Calculated properties

PBEsol ΔSCF on r²SCAN+rVV10 geometries predicts that a C atom (bonded to 3 H and C) of intact adsorbed EtOH on amorphous HfO2 surface at a coverage of 6.7 F atoms per nm² (coverage 0.84 per nm²) (remark: not checked against measurements; one small patch, and a learned potential made the glass; the surface is metastable, as it has a lower form; a bond of the surface opens) has a ΔBE(C 1s) relative to the C bonded to 3 H and C in gaseous C2H5OH of 0.04 eV.
r²SCAN-D4//ωB97X-D3(BJ) predicts that the gas-phase dissociative electron attachment e⁻ + Fe(chd)(CO)3 → Fe(CO)3⁻ + chd (chd: 1,3-cyclohexadiene) (remark: not checked against measurements; the double hybrid and the other functionals disagree; a ground state's spin is unsure) has a 0 K thermochemical threshold energy of 0.83 eV.
PBE0-D3(BJ)/SMD//B3LYP-D4 gives the Si–H bond-breaking reaction of the model silicon cluster SiH(SiH3)2-H with OH⁻ in water (2 further explicit waters, etchant at 1 mol/L, associative path) (remark: this method missed its lab check; rough, as its top isn't a saddle) a ΔG‡ at 25 °C (maximum rise in G from the reactants or any prior minimum) of 50.0 kJ/mol and a log10 of the per-bond transition state theory rate in s⁻¹ at 25 °C in 1 M etchant of 4.0.
HSE06 on r²SCAN geometries predicts that an H on metal at an O vacancy holding one H (charge -1; with two electrons trapped on metals) in amorphous Ga-Zn oxide (Ga:Zn = 1:5) (remark: such values missed their lab check, which had only other elements; a learned potential made the glass; some sites may ionize in a larger cell; some sites aren't minima in HSE06; most sites are probably less stable than at charge +1) has a ⟨abs(C_Q)⟩ of ²H over 6 sites bonded to 3 Zn of 0.044 MHz.
hybrid DFT (HSE06) predicts that the Ge_Si–S_O center in low quartz (silica) (charge -1, spin 1/2, about C1 symmetry, nucleus: Ge with 3 O at 1.81 to 1.84 Å and 1 S at 2.39 Å, part of the defect and with the most spin) (remark: a lower, rearranged state exists; the isotropic part lacks core polarization) has a ⁷³Ge hyperfine principal value A_1 (ordered by increasing magnitude) of -706 MHz, a ⁷³Ge A-tensor principal component (second largest in magnitude) of -711 MHz and a largest-magnitude principal value of the ⁷³Ge hyperfine tensor of -743 MHz.
r²SCAN+rVV10 predicts that polar orthorhombic (Pca21) ZrO2 ((011) film at -3% biaxial strain, lowest unconstrained path found for polarization reversal in 32 formula units) (remark: not checked against measurements; the path passes a structure below both polar states) has a ferroelectric switching barrier of 10.7 meV per formula unit.
r²SCAN+rVV10 predicts that the reaction Si-O + NH3 → Si-NH2 + H-O of one molecule with one Si-O bond in La2Si2O7 in the amorphous state (at one 1.61 Å bond picked as typical, with the attacked Si bonded to 4 O, and the leaving O to 1 Si and 2 La at angles of 95° and 139° to the bond, with the molecule beside it, before it reacts) (remark: a learned potential made the glass; other bonds change too) has an atoms-in-molecules (AIM) charge on the Si undergoing attack of 3.20 e, a net atomic charge of the leaving O from Bader analysis of -1.55 e, a q_Bader(N of the molecule) of -1.29 e and a Bader charge q(H) of the transferred atom of 0.41 e.
harmonic transition-state theory on RPBE//rev-vdW-DF2 predicts that the surface reaction CHCHCHCHCCHCH_ads → CHCHCCHCHCHC_ads + H_ads on single-crystal Rh(100) has a log₁₀ of the forward rate constant k_f (s⁻¹) at 200 °C of 8.4, a log₁₀ of the forward rate constant k_f (s⁻¹) at 300 °C of 9.3, a log₁₀ of the forward rate constant k_f (s⁻¹) at 400 °C of 10.0 and a log10 of the backward rate constant in site⁻¹ s⁻¹ at 300 °C and unit coverages of 6.7.
DFT (r2SCAN) predicts that the Y_Al–Vac_Al center in sapphire (alumina) (in its lowest form at each charge) (remark: not checked against measurements) has a lowest eigenvalue of the elastic dipole tensor in charge state -1, with the Fermi level at the VBM (positive for lattice expansion) of 15.4 eV, a middle principal elastic dipole moment at charge -1, Fermi level at VBM (sign convention: positive expands the crystal) of 26.5 eV and a largest principal value of the elastic dipole tensor in charge state -1 with the Fermi level at the VBM (positive for lattice expansion) of 34.1 eV.
r²SCAN on r²SCAN+rVV10 geometries gives intact adsorbed MoO2Cl2 on bare Si(100), with buckled dimers (p(2×2)) (coverage 0.85 per nm²) (remark: at best metastable, as a reacted form is lower) an adsorbate-induced VL shift vs. the surface before adsorption of -0.02 eV.
r²SCAN with HSE06 band edges gives Cd on W's site in WO3 [P21/c] (remark: a charge may not be stable) a 0–0 transition energy for electron capture starting from charge state +1 of 1.76 eV and a Franck-Condon shift d_FC for capture of an electron by a center of charge +1 of 1.10 eV.
optB88-vdW//rev-vdW-DF2 gives the reaction Al(N(CH3)2)(hfac)* → Al(N(CH3)2)* + hfac* on Al/Cu-terminated η2-CuAl(001) (axes b < c < a) (hfac: hexafluoroacetylacetonate) (remark: this method puts whole depositions too far uphill) a reaction energy with each species adsorbed separately of 0.75 eV.